First-principles data

According to r2SCAN+rVV10, a free-standing (101) film of 6 cation layers cut from polar orthorhombic (Pmn21) HfO2 (indexed on a 3.4 × 5.1 × 3.8 Å cell, 1×2 cell, with 1 × (O²⁻ added on the positive face and O²⁻ taken off on the negative face) per 52 Å² cell) (remark: not checked against measurements; it may have no barrier to the lower form; only metastable) has a mean bond distance from O to its 2 nearest-neighbor cations at the surface the polarization points away from of 1.95 Å, an average Bader charge of 2-fold cation-coordinated oxygen at the negatively polarized surface of -1.22 e, a mean bond distance from O to its 3 nearest-neighbor cations at the surface the polarization points away from of 2.12 Å and an average Bader charge of 3-fold cation-coordinated oxygen at the negatively polarized surface of -1.34 e.

At the r2SCAN+rVV10 level, an unsupported (-111) nanosheet comprising 2 cationic layers of m-Hf0.5Zr0.5O2 (P21/c) (Hf and Zr planes interleaved one by one, at the film's relaxed in-plane lattice constants, as-cut reference areas, both faces bare) (remark: not checked against measurements) shows a mean bond distance from O to its 2 nearest-neighbor cations at the surface where the vacuum level is higher of 1.96 Å, an average Bader charge of 2-fold cation-coordinated oxygen at the higher-vacuum-level surface of -1.21 e, a mean bond distance from O to its 3 nearest-neighbor cations at the surface where the vacuum level is higher of 2.12 Å, an average Bader charge of 3-fold cation-coordinated oxygen at the higher-vacuum-level surface of -1.33 e, a mean bond distance from O to its 4 nearest-neighbor cations at the surface where the vacuum level is higher of 2.17 Å and an average Bader charge of 4-fold cation-coordinated oxygen at the higher-vacuum-level surface of -1.35 e.

According to r2SCAN+rVV10, a free-standing (001) film of 6 cation layers cut from monoclinic (P21/c) ZrO2 (at -3% biaxial strain, bare) (remark: not checked against measurements) has an avg. bond length of surface O (CN = 2) of 2.01 Å, a mean Bader charge q_B of μ_2-O at the surface of -1.27 e, an avg. bond length of surface O (CN = 3) of 2.07 Å, a mean Bader charge q_B of μ_3-O at the surface of -1.29 e, an avg. bond length of surface O (CN = 4) of 2.23 Å and a mean Bader charge q_B of μ_4-O at the surface of -1.36 e.

According to r2SCAN+rVV10, a freestanding (110)-oriented rutile TiO2 (P42/mnm) film 3 cation layers thick (before adsorption) (remark: not checked against measurements) has an avg. bond length of surface O (CN = 2) of 1.83 Å, a mean Bader charge q_B of μ_2-O at the surface of -1.04 e, an avg. bond length of surface O (CN = 3) of 1.96 Å and a mean Bader charge q_B of μ_3-O at the surface of -1.19 e.